Calculated properties

amorphous-phase InGaZnO4, In atom (neighbours O at 2.04, 2.08, 2.14, 2.15 and 2.31 Å; nearest metal Ga at 2.97 Å; 2.53 Å from the defect) at an O vacancy holding two H (charge +1; as two H on metals; the missing O was bonded to 2 In, 1 Ga and 1 Zn; nearest metals Ga at 2.1 Å, In at 2.2 Å, Zn at 2.3 Å, In at 2.5 Å and Zn at 3.2 Å) | r2SCAN (remark: a learned potential made the glass; the structure isn't a minimum in HSE06; this form is never the stable one in HSE06) | site-projected s spin magnetisation (PAW sphere) -0.002 electrons | α minus β p-electron population in the atom's PAW sphere -0.002 electrons | net spin of d character in the atom's projector augmented-wave sphere 0.000 electrons